indium gallium aluminum nitride (InGa4AlN6) [Cm, no. 8] ((010)-plane biaxial strain: +2%) was studied in DFT (PBE), where its me* equals 0.13 mₑ. Within r2SCAN meta-GGA, CuAlSSe [R3m, no. 160] (remark: doubtful) is found to have a me* of 0.20 mₑ. Within r2SCAN meta-GGA, lanthanum bismuth aluminum oxide (LaBiAl2O6) [P42/mcm, no. 132] is found to have a me* of 0.48 mₑ. Within DFT (PBEsol), indium yttrium aluminum nitride (InY3Al2N6) [P3m1, no. 156] is found to have a me* of 0.25 mₑ. barium sodium sulfide (BaNa2S2) [P-3m1, no. 164] (in the BaAg2S2 lattice) was studied in DFT (PBEsol), where its me* equals 0.64 mₑ. Within rSCAN, zinc-blende aluminum monophosphide [F-43m, no. 216] is found to have a me* of 0.32 mₑ. Within DFT (PBE), orthorhombic sodium chromate(VI) [Cmcm, no. 63] (remark: doubtful) is found to have a me* of 4.34 mₑ. Within vdW-DF-C09, ZrSi3O8 [R3m, no. 160] (in the GeSi3O8 lattice) is found to have a me* of 0.71 mₑ. Within mBJ, calcium lead hafnium oxide (CaPbHf2O6) [Amm2, no. 38] (remark: doubtful) is found to have a me* of 1.37 mₑ. Within SCAN, HfZrGe2O8 [Pm, no. 6] is found to have a me* of 0.78 mₑ. Ag6BiSbSe6 [R3] (+1.5% shear strain between [11-20] and [1-100]) was studied in DFT (PBE) (remark: doubtful), where its me* equals 0.39 mₑ. ZnSnO2 [P4mm] (on the lattice of CdSnO2) was studied in PBE+D3, where its me* equals 0.43 mₑ. Si2GeO6 [C222, no. 21] (+2% equibiaxial strain in (100), other strain components zero) was studied in PBE+D3(BJ), where its me* equals 0.53 mₑ. NaLiS2 [P63/mmc] (+1.6% uniaxial strain along [1-100], other dimensions held) was studied in RPBE (remark: doubtful: the differences between the cells may be largely numerical noise or rounding), where its me* equals 0.44 mₑ. Within SCAN, dirubidium telluride (Rb2Te) [P63/mmc, no. 194] (at 4.5 GPa) is found to have a me* of 0.30 mₑ. Within DFT-LDA, Ge2SSe [Pmn21] (-0.5% biaxial strain in the (010) plane) is found to have a me* of 0.28 mₑ. Within PBE+D3(BJ), TiBr4 [C2/c] is found to have a me* of 3.58 mₑ. Within GFN1-xTB (tight binding), GeSi2N4 [P21/m, no. 11] (+1% equibiaxial strain in (010), other strain components zero) is found to have a me* of 0.92 mₑ. Within DFT (PBEsol), sodium bismuth oxide (NaBiO2) [P4mm, no. 99] is found to have a me* of 0.34 mₑ. defect chalcopyrite zinc indium telluride (at 3 GPa) was studied in r2SCAN meta-GGA, where its me* equals 0.36 mₑ. Within r2SCAN meta-GGA, titanium orthosilicate (TiSiO4) [P2, no. 3] (remark: doubtful) is found to have a me* of 6.26 mₑ. MgZn5O6 [P31m] (-1.5% biaxial strain in the (0001) plane) was studied in DFT (PBE), where its me* equals 0.19 mₑ. Na3BN2 [P21/c] (+1.6% biaxial strain in the (100) plane, other dimensions held) was studied in r2SCAN meta-GGA, where its me* equals 0.46 mₑ. diantimony triselenide (Sb2Se3) [Pnma, no. 62] (under uniaxial strain of +1.5% in the [010] direction) was studied in PBEsol+D3(BJ) (remark: doubtful), where its me* equals 0.16 mₑ. Measurements on unstrained Sb2Se3 (Pnma) find an electron mass of 2.2 m_e. Within DFT-LDA, MgS [P63mc] (-0.75% biaxial strain in the (11-20) plane) is found to have a me* of 0.24 mₑ. Within DFT (PBEsol), potassium lanthanum zirconium oxide (KLaZr2O6) [I-42m, no. 121] is found to have a me* of 3.17 mₑ. Within DFT-LDA, ordered Mg0.25Zn0.75S [Pmm2, no. 25] ((001)-plane biaxial strain: +3%) is found to have a me* of 0.18 mₑ. Within DFT (PBE), rock-salt lithium chloride is found to have a me* of 0.47 mₑ. Within r2SCAN meta-GGA, Sn3GeSi2N8 [Pm, no. 6] (+1.5% equibiaxial strain in (100), other strain components zero) is found to have a me* of 0.25 mₑ. magnesium chromium tungsten oxide (Mg2CrWO8) [Amm2, no. 38] was studied in DFT (PBE) (remark: doubtful), where its me* equals 3.51 mₑ. Within DFT (PBE), lanthanum bismuth iron oxide (LaBi2FeO6) [R3, no. 146] (remark: doubtful) is found to have a me* of 4.38 mₑ. Within r2SCAN meta-GGA, ScLaLuAlO6 [R3, no. 146] is found to have a me* of 2.99 mₑ.